Calculated properties

Q: What does r2SCAN+rVV10 give for monoclinic Mo₂Rb₂O₇ (P2₁/c, no. 14)?
A: The pressure coefficient of the mean refractive index is 18.99 10⁻³ per GPa, the highest photoelastic stress coefficient is 26.1 per TPa, the maximum M2 (longitudinal acoustic mode) is 50.87 10⁻¹⁵ s³/kg and the Brillouin figure (n⁷p²/ρv)_max is 546.9 10⁻⁹ m² s/kg.

Task: estimate the r2SCAN+rVV10 result for triclinic K₂ZnMo₂O₈·2H₂O (P1̄, no. 2).
Answer: pressure coefficient of the mean refractive index 18.08 10⁻³ per GPa, highest photoelastic stress coefficient 6.46 per TPa, maximum M2 (longitudinal acoustic mode) 13.2 10⁻¹⁵ s³/kg and Brillouin figure (n⁷p²/ρv)_max 227.1 10⁻⁹ m² s/kg

Task: estimate the r²SCAN result for beta-PbO (Pbcm).
Answer: pressure coefficient of the mean refractive index 115.09 10⁻³ per GPa, maximum M2 (longitudinal acoustic mode) 1022.11 10⁻¹⁵ s³/kg and Brillouin figure (n⁷p²/ρv)_max 1755.4 10⁻⁹ m² s/kg

Q: What does r2SCAN+rVV10 give for Ba2NI (R-3m)?
A: The pressure coefficient of the mean refractive index is 16.73 10⁻³ per GPa, the highest photoelastic stress coefficient is 54.95 per TPa, the maximum M2 (longitudinal acoustic mode) is 24.1 10⁻¹⁵ s³/kg and the Brillouin figure (n⁷p²/ρv)_max is 811 10⁻⁹ m² s/kg.

Task: estimate the r2SCAN+rVV10 result for tetragonal CaCs₂Cl₄ (I4/mmm, no. 139).
Answer: pressure coefficient of the mean refractive index 21.04 10⁻³ per GPa, highest photoelastic stress coefficient 13.13 per TPa, maximum M2 (longitudinal acoustic mode) 13.3 10⁻¹⁵ s³/kg and Brillouin figure (n⁷p²/ρv)_max 218.3 10⁻⁹ m² s/kg

Q: What does r2SCAN+rVV10 give for rhombohedral Ti₁₆SrBa₁₅O₄₈ (R3m, no. 160)?
A: The pressure coefficient of the mean refractive index is 13.44 10⁻³ per GPa, the highest photoelastic stress coefficient is 80.11 per TPa, the maximum M2 (longitudinal acoustic mode) is 31.59 10⁻¹⁵ s³/kg and the Brillouin figure (n⁷p²/ρv)_max is 1311 10⁻⁹ m² s/kg.

Q: What does r2SCAN+rVV10 give for orthorhombic MgSrH₄ (Cmc2₁, no. 36)?
A: The pressure coefficient of the mean refractive index is 10.33 10⁻³ per GPa, the highest photoelastic stress coefficient is 8.06 per TPa, the maximum M2 (longitudinal acoustic mode) is 6.55 10⁻¹⁵ s³/kg and the Brillouin figure (n⁷p²/ρv)_max is 326 10⁻⁹ m² s/kg.

Task: estimate the r2SCAN+rVV10 result for rhombohedral Cd₂RuH₆ (R3̄, no. 148).
Answer: pressure coefficient of the mean refractive index 3.26 10⁻³ per GPa, highest photoelastic stress coefficient 16.2 per TPa, maximum M2 (longitudinal acoustic mode) 2.66 10⁻¹⁵ s³/kg and Brillouin figure (n⁷p²/ρv)_max 109.7 10⁻⁹ m² s/kg

Task: estimate the r2SCAN+rVV10 result for monoclinic Rb₂BrF₃ (C2/m, no. 12).
Answer: pressure coefficient of the mean refractive index 26.21 10⁻³ per GPa, highest photoelastic stress coefficient 30.8 per TPa and maximum M2 (longitudinal acoustic mode) 34.75 10⁻¹⁵ s³/kg

Task: estimate the r²SCAN result for Ba2NH (R-3m).
Answer: pressure coefficient of the mean refractive index 34.64 10⁻³ per GPa, highest photoelastic stress coefficient 67.53 per TPa, maximum M2 (longitudinal acoustic mode) 69.6 10⁻¹⁵ s³/kg and Brillouin figure (n⁷p²/ρv)_max 2789.7 10⁻⁹ m² s/kg

Task: estimate the r2SCAN+rVV10 result for orthorhombic Sc₂CaS₄ (Cmcm, no. 63).
Answer: pressure coefficient of the mean refractive index 10.19 10⁻³ per GPa, highest photoelastic stress coefficient 7.21 per TPa, maximum M2 (longitudinal acoustic mode) 5.69 10⁻¹⁵ s³/kg and Brillouin figure (n⁷p²/ρv)_max 597 10⁻⁹ m² s/kg

Task: estimate the r2SCAN+rVV10 result for Ca2IBrF2 (P4mm).
Answer: pressure coefficient of the mean refractive index 28.84 10⁻³ per GPa, highest photoelastic stress coefficient 15.3 per TPa, maximum M2 (longitudinal acoustic mode) 54.95 10⁻¹⁵ s³/kg and Brillouin figure (n⁷p²/ρv)_max 300.6 10⁻⁹ m² s/kg

Task: estimate the r2SCAN+rVV10 result for triclinic Rb₂SiTe₃ (P1̄, no. 2).
Answer: pressure coefficient of the mean refractive index 84.09 10⁻³ per GPa, highest photoelastic stress coefficient 102.09 per TPa, maximum M2 (longitudinal acoustic mode) 290.27 10⁻¹⁵ s³/kg and Brillouin figure (n⁷p²/ρv)_max 1827 10⁻⁹ m² s/kg

Task: estimate the r²SCAN result for trigonal TiNa₂Br₆ (P3̄1m, no. 162).
Answer: pressure coefficient of the mean refractive index 45.18 10⁻³ per GPa, highest photoelastic stress coefficient 66.62 per TPa, maximum M2 (longitudinal acoustic mode) 111.08 10⁻¹⁵ s³/kg and Brillouin figure (n⁷p²/ρv)_max 1231.7 10⁻⁹ m² s/kg

Q: What does r2SCAN+rVV10 give for cubic AlLiK₂H₆ (Fm3̄m, no. 225)?
A: The pressure coefficient of the mean refractive index is 7.56 10⁻³ per GPa, the highest photoelastic stress coefficient is 14.4 per TPa, the maximum M2 (longitudinal acoustic mode) is 2.14 10⁻¹⁵ s³/kg and the Brillouin figure (n⁷p²/ρv)_max is 128 10⁻⁹ m² s/kg.

Q: What does r2SCAN+rVV10 give for monoclinic LiSH (Cc, no. 9)?
A: The pressure coefficient of the mean refractive index is 22.66 10⁻³ per GPa, the highest photoelastic stress coefficient is 29.2 per TPa, the maximum M2 (longitudinal acoustic mode) is 16.84 10⁻¹⁵ s³/kg and the Brillouin figure (n⁷p²/ρv)_max is 598 10⁻⁹ m² s/kg.